Calculated properties

Within r²SCAN, VAu in P4/mmm (ε_[001] = +1.5%, uniaxial) (remark: doubtful) is found to have a lattice parameter along the a axis of 2.705 Å, a lattice constant c of 4.162 Å, an average nearest-neighbour interatomic distance of 2.705 Å and a smallest first-neighbour distance of gold of 2.705 Å.
Within r²SCAN, CdAl<sub>2</sub>O<sub>4</sub> in P-42m (in the CdGa<sub>2</sub>O<sub>4</sub> lattice) is found to have an elastic tensor component C<sub>33</sub> of 147.8 GPa, an elastic tensor component C<sub>44</sub> of 41.42 GPa, a VRH Poisson's ratio of 0.277, a polycrystalline longitudinal sound velocity of 6.206 km/s, an isotropic aggregate V<sub>S</sub> of 3.446 km/s and a θ<sub>D</sub> from the mean sound velocity of 471.9 K.